We ran LAK on r²SCAN geometries on an In atom (bonded to 5 O; 3.51 Å from the defect) at interstitial H (charge -1; as H on metal; nearest metals Ga at 1.6 Å, Ga at 2.1 Å, Zn at 3.3 Å, In at 3.3 Å and Ga at 3.3 Å) in amorphous-phase InGaZnO₄ (remark: such values missed their lab check, which had only other elements; a learned potential made the glass; usually not the lowest form at this charge) and found that its indium-115 quadrupolar coupling C_Q is 271 MHz.

We ran r²SCAN+rVV10 on a C atom (bonded to 3 H and Ga, and to Ru of the surface; one of 3 alike) of intact adsorbed GaMe3 on adsorbate-free Ru (0001) facet (coverage = 0.99/nm2) (remark: at best metastable, as a reacted form is lower) and found that its shortest C-H bond distance is 1.09 Å, its longest C-H bond distance is 1.11 Å, its length of the C–Ga bond is 2.02 Å, its C(adsorbate)-Ru(surface) bond distance is 2.56 Å and its vertical offset Δz from the highest non-H atom of the pre-adsorption surface is 2.6 Å.

We ran r²SCAN-D4//PBE0-D3(BJ) on the gas-phase reaction In(allyl)3 → In(allyl)2 + allyl (remark: not checked against measurements) and found that its enthalpy of bond dissociation at 298 K is 147.1 kJ mol⁻¹.

When a vacuum-separated Hf₀.₅Zr₀.₅O₂ (011) slab containing 10 cation planes and constructed from the non-centrosymmetric orthorhombic structure (space group Pca2_1) (polar axis along c, alternating Hf and Zr planes, clean surfaces) is calculated with r²SCAN+rVV10 (remark: not checked against measurements; it may have no barrier to the lower form; only metastable), the polar displacement at the film center normalized to the bulk value (along the bulk polar direction) is 67 %, the in-plane cation–anion polar displacement magnitude δ_∥ at the film center is 0.203 Å and the cation off-centering with respect to the anion sublattice in the middle of the film, toward the positive face is 0.070 Å.

We ran r²SCAN+rVV10//rev-vdW-DF2 on the reaction SiH3N(CH3)2* → N(CH3)2* + SiH3* on Si/Ti-terminated C54-TiSi2(131) (axes a < b < c) (remark: the same calculation in rev-vdW-DF2 missed its lab check) and found that its forward barrier E_a,fwd, referenced to the adsorbed reactant is 0.13 eV and its E_TS relative to the gas-phase reactant is -1.81 eV.

When the gas-phase reaction MoCp2Cl2 → MoCpCl2 + Cp is calculated with r²SCAN+rVV10//PBE0-D3(BJ) (remark: not checked against measurements), the 298 K enthalpy of reaction is 243.6 kJ mol⁻¹.

We ran ωB97M-V without VV10//ωB97X-D3(BJ) on gaseous AlCl3 (name: aluminium trichloride) and found that its permanent electric dipole moment is 0.01 D.

We ran rev-vdW-DF2//r²SCAN+rVV10 on H2 adsorbed on a full inhibitor layer of aniline (bound by aniline + OH* → C6H6N* + H2O; 4.2 per nm²) on amorphous HfO2 with 6.7 OH per nm² (1.19 nm² cell) (remark: r2SCAN+rVV10 missed its lab check on layers' densities and losses; one patch of a glass that a learned potential made) and found that its adsorption energy of the intact molecule, negative when bound is -0.01 eV.

We ran harmonic transition-state theory on optB88-vdW//rev-vdW-DF2 on CH₃O(ads) → CH₃(ads) + O(ads) on the Rh(211) surface (remark: the same calculation in rev-vdW-DF2 missed its lab check on barriers) and found that its log10 of the forward rate constant in s⁻¹ at 200 °C is -1.9, its log10 of the forward rate constant in s⁻¹ at 300 °C is 0.7, its log10 of the forward rate constant in s⁻¹ at 400 °C is 2.6 and its log10 of the reverse rate constant in s⁻¹ at 300 °C, per site at unit coverages is -2.0.

We ran r²SCAN-D4/SMD//B3LYP-D4 with 12 explicit outer waters on the ionization of neutral WO₂(H₃SiO₄)(OH)(H₂O)₂ in water yielding the WO₃(H₃SiO₄)⁻ anion, H⁺ and 2 H₂O (ligand, in any protonation state: silicate) (remark: the same calculation in ωB97M-V/SMD missed its lab check; the method's mean absolute error on like measurements is 2.6 log units) and found that its acidity constant pK_a at 25 °C is 1.1.

We ran DFT-LDA on cation-deficient rocksalt Al₀.₆₇Sc₀.₃₃N with 6.25% Ti and 2.08% compensating vacancies on the cation sublattice (relaxed lattice parameters and positions (zero stress), one Al₂₈Sc₁₆Ti₃N₄₈ SQS, no configurational averaging) (remark: not checked against measurements) and found that its lattice constant a is 4.188 Å.

When the gas-phase abstraction Ru(CH2CHCHCH2)(PhEt) + H → Ru(cyclo[C(CH2CH2)CHCHCHCHCH])(CH2CHCHCH2) + H2 (PhEt: ethylbenzene) is calculated with r²SCAN-D4//ωB97X-D3(BJ) (remark: the same calculation in ωB97M-V missed its lab check on transition metals' reaction enthalpies), the H(products) − H(reactants) at 298 K is -26.7 kJ mol⁻¹.

We ran r2SCAN meta-GGA on C on Al's site next to C on Al's site in alpha-Al2O3 (space group R-3c) (charge -2, atom: C with 1 C at 1.31 Å and 2 O at 1.32 to 1.42 Å, part of the defect) (remark: leaves out electrons in basins with no nucleus) and found that its net Bader charge on C in the ground state is 1.33 e.

When a C atom (in C5H2F6O2; bonded to O and 2 C, and to C of the surface) of reacted hexafluoroacetylacetone (enol) (turned into C6H5F6O2 (with CH3 from the slab, on Si)) on amorphous SiO₂ with 4.1 Si-CH₃ groups/nm² (coverage = 0.69/nm2) is calculated with r²SCAN+rVV10 (remark: one small patch, and a learned potential made the glass; other products may be lower), the length of the C–O bond is 1.42 Å, the shortest C–C bond is 1.50 Å, the maximum C–C bond length is 1.53 Å, the C–C_surf bond length is 1.53 Å and the vertical offset Δz from the highest non-H atom of the pre-adsorption surface is 0.1 Å.

When the reaction Si-CH3 + CH3OH → Si-OCH3 + CH4 of one molecule with one Si-CH3 bond in methyl-terminated OSG (SiCOH) with Me/Si ≈ 0.67 (Si₂₇C₁₈O₄₅H₅₄ cell) (for one representative 1.83 Å Si–C bond, attacked Si coordinated by 3 O and 1 C, leaving C by 3 H and 1 Si, at 108°, 111° and 113° to the breaking bond) is calculated with transition-state theory on r²SCAN+rVV10 (remark: not checked against measurements; the glass is a bond-switching model; no tunnelling or back reaction), the log10 of the pre-exponential factor in s⁻¹ at 25 °C, including the zero-point contribution is 14.4, the log₁₀ of the elementary-step rate constant in s⁻¹ once the molecule has reached the bond, at 400 °C is -0.7, the log10 per-bond rate (s⁻¹, equilibrated with 1 bar of gas, 400 °C) is -9.0, the log10 of the pre-exponential factor in s⁻¹ at 400 °C, including the zero-point contribution is 13.0, the log₁₀ of the elementary-step rate constant in s⁻¹ once the molecule has reached the bond, at 900 °C is 4.7 and the log10 per-bond rate (s⁻¹, equilibrated with 1 bar of gas, 900 °C) is -3.4.

We ran PBE0-D3(BJ)/SMD//B3LYP-D4 on the aq. reaction producing GeH₂F₂ + GeH₄ from HF + GeH₂F(GeH₃) (pure water as a continuum only, non-dissociated solutes at 1 mol/L) (remark: checked against only a few measurements; the continuum hydrates HF too weakly) and found that its free-energy change ΔG from reactants to products at 25 °C is -27.5 kJ mol⁻¹.

We ran scalar-relativistic CCSD(T) on an isolated pair of neutral Sb and Ta atoms (lowest electronic state found, head-on collision, by centre-of-mass energy) (remark: not checked against measurements; lacks spin-orbit coupling, which matters here) and found that its distance of closest approach at 1 eV is 2.009 Å, its distance of closest approach at 3 eV is 1.931 Å, its distance of closest approach at 10 eV is 1.769 Å, its distance of closest approach at 30 eV is 1.542 Å and its distance of closest approach at 100 eV is 1.251 Å.

When tetragonal (P42/nmc) HfO2 with Mg on 3.12% of the cation sites and compensating vacancies on 1.56% of the O sites (clamped to the polar phase's (001) plane at -2% biaxial strain, in its own lowest orientation, one quasi-random Hf31MgO63 cell) is calculated with r²SCAN+rVV10 (remark: not checked against measurements), the min(a_pc, b_pc, c_pc) is 4.915 Å, the pseudocubic lattice parameter b_pc, with a_pc ≤ b_pc ≤ c_pc is 5.118 Å and the longest pseudocubic lattice constant is 5.190 Å.

When TiO₂ (anatase, 8 f.u.) with 4 of the Ti sites occupied by La and 2 of the O sites vacant (lowest-energy configuration found, relaxed to zero stress, space group P21/c, parent anatase axes with a ≤ b, single domain at 0 K and constant strain) is calculated with r²SCAN+rVV10 with PBEsol's Born charges and ε∞ (remark: this method missed its lab check; the anatase cell is probably only metastable; the anatase cell is partly reconstructed), the b-axis relative permittivity between −1 and +1 MV/cm is 15.3, the change in polarization along b on applying 1 MV/cm is 1.26 μC/cm² and the energy-storage density W at E = 1 MV/cm (E ∥ b) is 0.63 J/cm³.

When O_N–P_N in gallium(III) nitride (charge +1, atom: Ga with 2 N at 1.91 Å, 1 O at 2.02 Å and 1 P at 2.20 Å, 2.0 Å from the defect) is calculated with HSE06 ΔSCF on r²SCAN geometries (remark: such values missed their lab check, which had only other elements), the binding-energy shift of the Ga 2p photoemission peak from its position in the defect-free material is 0.79 eV.

When the Al vacancy on Al-terminated D022 Al3V(001) (ideal cut, lowest-energy termination) is calculated with DFT (PBEsol) (remark: the same calculation in r2SCAN missed its lab check on pure metals' adatoms; this ideal face wouldn't be stable in equilibrium), the activation energy for migration is 0.32 eV.

When the pre-reaction complex for the gas-phase abstraction reaction MoBr₄ + SiH₃ → MoBr₃ + SiH₃Br (quartet electronic state) is calculated with PW6B95-D3(BJ)//ωB97X-D3(BJ) (remark: not checked against measurements), the enthalpy at 298 K with respect to the infinitely separated reactants is -74.9 kJ mol⁻¹.

We ran transition-state theory on ωB97M(2)//PBE0-D3(BJ) with Lindemann falloff on the gas-phase reaction Al(C2H5)2(acac) → AlH(C2H5)(acac) + C2H4 (acac: acetylacetonate) (remark: the same calculation in ωB97M-V missed its lab check on main-group rates) and found that its log10 of the first-order rate constant in s⁻¹ at 300 °C under 100 Pa of N₂ is -8.0.

When Pca2₁ ZrO₂ with 3.12% Ca on cation sites, compensated by vacancies on 1.56% of O sites (film orientation (001), biaxial strain +1%, one Zr₃₁CaO₆₃ SQS, switching path: uniform, polar ↔ spacer layer swap) is calculated with r²SCAN+rVV10, the volume per cation site (TS) is 34.67 Å3 and the computed E_g (at the transition state) is 4.18 eV.

When the reaction Mo((CH3)3CN)* → Mo* + (CH3)3CN* on Mo(110) precovered with 10.7 O per nm² (periodic surface cell of 1.12 square nanometres) is calculated with harmonic transition-state theory on r²SCAN+rVV10//rev-vdW-DF2 (remark: the same calculation in rev-vdW-DF2 missed its lab check on clean surfaces' barriers; the layer rearranges into a higher form than its reference, and a lower one may exist; the layer has a lower arrangement that the search missed; no saddle, and the path may rise further), the log10 of the forward rate constant in s⁻¹ at 200 °C is 9.0, the log10 of the forward rate constant in s⁻¹ at 300 °C is 9.5 and the log10 of the forward rate constant in s⁻¹ at 400 °C is 9.9.

We ran PBEsol on HSE06 geometries on O_N–V_N in β-silicon nitride (space group P6₃/m) (charge +1, spin 1/2, on the N site with 3 Si at a mean 1.73 Å and the N site with 3 Si at a mean 1.74 Å, about Cs symmetry, nucleus: Si with 2 N at 1.76 Å, with the most spin) (remark: this charge is never the stable one) and found that its Voronoi spin population of the atom is 0.226 electrons.

When SiHF₂ on the Ru/Si-terminated CsCl-type RuSi(110) surface is calculated with RPBE//rev-vdW-DF2 (remark: the same calculation in rev-vdW-DF2 missed its lab check), the ΔE_f (vs. HF(g), SiH₄(g), H₂(g)) is -3.02 eV.

We ran harmonic transition-state theory on RPBE//rev-vdW-DF2 on the reaction cyclo[C(CH2CH3)CH2CH2CH2CH2]* → cyclo[C(CH2CH3)CH2CH2CH2CH]* + H* on Ni-terminated δ-Ni2Si(100) (axes b < a < c) and found that its log10 of the forward rate constant in s⁻¹ at 200 °C is 12.9, its log10 of the forward rate constant in s⁻¹ at 300 °C is 12.9, its log10 of the forward rate constant in s⁻¹ at 400 °C is 12.9 and its log10 of the reverse rate constant in s⁻¹ at 300 °C, per site at unit coverages is 8.5.

We ran r²SCAN-D4//ωB97X-D3(BJ) on gaseous WFCl4 (name: tetrachlorofluorotungsten) (remark: not checked against measurements) and found that its vertical IE is 8.59 eV, its adiabatic ionization energy is 8.37 eV, its vertical electron affinity EA_v is 2.64 eV, its electron affinity (adiabatic) is 2.93 eV and its vertical detachment energy of the anion is 3.18 eV.

When Zn on Ir's site at the coherent twin boundary on (111) in Ir (space group Fm-3m) is calculated with r2SCAN meta-GGA, the zinc Bader net charge at the nearest site to the fault plane is 0.69 e, the shortest interatomic distance from Zn at the site adjacent to the fault plane (closest site) is 2.723 Å, the Bader charge on Zn in the bulk-like region far from the fault is 0.70 e, the nearest-neighbor distance of Zn far from the fault is 2.716 Å and the relaxation volume Ω_rel in the bulk-like region distant from the fault is -0.6 Å3.

We ran transition-state theory on r²SCAN+rVV10 on the reaction Mo(PhEt)2 → C16H19Mo* + H* (by C-H scission; Mo(PhEt)2 = bis(ethylbenzene)molybdenum) at a full inhibitor layer of pyridine (bound by pyridine → C5H4N* + ½ H2; 4.7 per nm²), less one molecule per cell, on bare (110) face of tungsten (1.48 nm² slab cell, gas phase at 10 Pa) (remark: not checked against measurements; a spectator ligand has slipped on or left its metal; a structure isn't fully relaxed; other bonds change too; the inhibitors move aside, over an unknown barrier; with estimated vibrations) and found that its log10 of the reaction probability at 250 °C is -2.3.

When Ni_Si in 4H-silicon carbide (Si_h site, net magnetic moment 3 μB when the charge is -1 and 2 μB when it is -2) is calculated with HSE06 + one-dimensional multiphonon theory (remark: from an extrapolated curve; such values missed their lab check badly, and real capture can be far faster), the electron capture cross section by direct multiphonon emission at 300 K for the defect in charge state -1 is 4.8e-19 cm², the electron capture cross section by direct multiphonon emission at 150 K for the defect in charge state -1 is 1.1e-19 cm², the electron capture cross section by direct multiphonon emission at 450 K for the defect in charge state -1 is 1.2e-18 cm², the electron capture coefficient C_n at 300 K by direct multiphonon capture, initial charge state -1 is 9.5e-12 cm³/s and the apparent activation energy for thermally activated electron capture, from σ_n(T) near 300 K, capture at charge -1 is 0.06 eV.